Simulation summary

Q: What does DFT (LDA) give for RuVNb (Cm)?
A: The electronic density of states near the Fermi level (within about 0.4 eV) is 0.937 states/eV per atom.

Task: estimate the DFT-r2SCAN result for Rh3NaB (P6/mmm).
Answer: mean atomic volume 13.9 Å^3/atom